Computed values

1. WO3 (#129): PBE formation energy -2.14 eV/atom [lab value: WO3 (monoclinic, P21/c): formation enthalpy -842.7 kJ/mol (298 K)]